DFT results

compound  functional  result
Σ17(410) grain boundary in Cu (structure 2) with a vacancy at the large-volume site  r²SCAN (CP2K, on a learned potential's structure)  specific resistance 0.127 fΩ m²
Σ11 (332) coincidence site lattice (CSL) boundary in Mo  LDA (CP2K, unrelaxed, basis: double-ζ polarised, mesh ang: 28, reach ang: 12, transmission mesh ang: 130)  specific resistance 0.889 fΩ m²
Si hopping along Si⁰-Si²⁺-O at a Si(110)/SiO2 interface, model H (entry 9: Si-Si 2.36 Å, Si-O-Si 122°)  r²SCAN (VASP, relaxed, arrangements: 3, mesh: 4)  formation energy relative to the atom in crystalline Si 2.81 eV
substitutional B on Ge site 2, coordinated by 2 Ti, 2 Ge and 2 Si, in atomic layer 1 of the Si0.5Ge0.5/amorphous Ti0.50(Si,Ge)0.50 interface (sample 4)  r²SCAN (VASP, relaxed, k points: 4)  segregation energy from the bulk -0.05 eV; shift of the electron barrier 0.066 eV; volume added by the dopant -12.2 Å³
As for Si in the film (site 11, with 6 Ti and 2 Si as neighbours) at a contact of amorphous Ti0.62Si0.38 on Si, sample 2  r²SCAN (our DFT code, on VASP's structure)  segregation energy from the bulk -0.64 eV; shift of the electron barrier -0.01 eV
arsenic jump along the Si²⁺–O–Si⁴⁺ bridge at a rough interface between Si(001) and SiO2 (across 15, Si–O–Si angle of 142°)  HSE06 (VASP, on relaxed structures, arrangements: 3)  formation energy relative to the atom in crystalline Si 1.67 eV